First-principles data

Formula  Symmetry  Case  Functional  Remark  Result
TaNb2WS8  Pmm2  O substituting for S (next to 1 Nb and 2 Ta), 1 in 16  r²SCAN+D3(BJ)  -  lattice parameter a 3.267 Å; b 12.27 Å; cell parameter along the c axis 5.666 Å; average bond length at the dopant site (3 nearest neighbors) 2.064 Å; relative change in volume per atom -1.245 %
HfV8W3  P3m1  -  r²SCAN+rVV10  -  DOS within ~0.4 eV of E_F 0.636 states/eV per atom
monoclinic BaCoO₈Te₂  C2/m, #12  (100) surface plane, 12.7 Å thick film  GGA-PBEsol  doubtful: the gap is so narrow that the bands may be crossed or inverted  theoretical energy gap 0.13 eV
Ba8AuAg3  R-3m  -  HSE  -  DOS within ~0.4 eV of E_F 0.885 states/eV per atom